DFT results

CrCo$_4$ (#87); MEAM (force field); bulk modulus: 193 GPa